DFT results

formula	space group	case	theory	remark	ionization energy [eV]
monoclinic SnHf₂S₄Se₂	No. 8	nanosheet, 1-layer	DFT (LDA)	doubtful	6.23
ScMoO4F	C2/m	(110) surface, 10.5 Å film	r2SCAN+D3(BJ)	-	9.04
BiSbSeTe2	Cm	sheet, 1 layer	PBE0@PBE	doubtful	6.07
AsP	C2/m	sheet, 1 layer	HSE06+D3(BJ)	-	6.23
Sr2TeBr2	P-3m1	(11-20) surface, 4.7 Å film	HSE12	-	6.17
orthorhombic Zn₂NI (001) surface	No. 62	11.8 Å thick film	DFT-r2SCAN	-	6.29
tetragonal Tl₂BeSiTe₄ (100) surface	No. 121	12.5 Å thick film	HISS+SOC	-	5.90
rhombohedral cesium potassium mercury antimonide (Cs₂K₂HgSb₂)	No. 166	(112̄0) surface plane, 12.2 Å thick film	HISS	-	3.11
cubic vanadium gallium sulfide (V₄GaS₈)	No. 216	(001) surface plane, 4.8 Å thick film	DFT-PBEsol	-	5.23
orthorhombic CdMg₂S₂Se (100) surface	No. 36	18.5 Å thick film	HISS	-	7.15
BAs	-	(110)-oriented slab, approximately 12 Å thick, with N on the outermost As sites	DFT-HSE06	-	5.07
monoclinic calcium titanium tungsten oxide (CaTi₂WO₈)	No. 12	(010) surface plane, 9.6 Å thick film	DFT-PBEsol	-	7.05
orthorhombic silver zinc fluoride (Ag₂ZnF₅)	No. 63	(110) surface plane, 8.0 Å thick film	HISS	-	7.95
Pb2SnSTe2	P3m1	(11-20) surface, 4.4 Å film	DFT-HSE06	-	5.11
Bi₂Sb₂S₃Te₃	-	neutral missing tellurium atom (6-fold site) in a sheet, 20-atom host supercell	DFT-r2SCAN	-	4.75
orthorhombic FeAsO₄ (100) surface	No. 31	11.6 Å thick film	DFT-r2SCAN	not the ground state	7.61